Computed values

## HfO<sub>2</sub>(-111) (monoclinic, hydroxylated, 2.3 terminal OH nm⁻² + 2.3 bridging OH nm⁻²), O atom (in C5O5W; bonded to C; O-C 1.14 Å; one of 2 alike) of the adsorbed product of the step W(CO)6 → W(CO)5* + CO, θ = 0.76 nm⁻²
r²SCAN on r²SCAN+rVV10 geometries results
remark: the product may have lower forms
Bader charge of O (ground state): -1.14 e
Bader charge of O (with the core hole, counting its charge): -0.69 e
adsorbate's gain of Bader electrons with the core hole (which overstates the charge transfer): 0.15
range of the initial-state O 1s shifts over the like atoms (highest less lowest): 0.15 eV